Computed values

LDA on rescaled PBEsol geometries predicts that the [-111] step on the (211) surface of W (tungsten) (space group No. 229) (unreconstructed, one layer high) (remark: the same calculation in r2SCAN+rVV10 missed its lab check; not converged with the slab's thickness or the k-mesh; depends on the convention for the terraces' area, here their perpendicular projection) has a step formation energy β per unit length extrapolated to infinite terrace width from 6.7–15.6 Å wide terraces of 71.5 meV/Å. RPBE on rescaled PBEsol geometries predicts that the [1-10] step on the (110) surface of MoSi$_2$ (molybdenum disilicide) (C11b structure, unreconstructed, one layer high) (remark: the same calculation in r2SCAN+rVV10 missed its lab check; not converged with the slab's thickness or the k-mesh) has a step formation energy β per unit length extrapolated to infinite terrace width from 7.8–15.6 Å wide terraces of 43.6 meV/Å.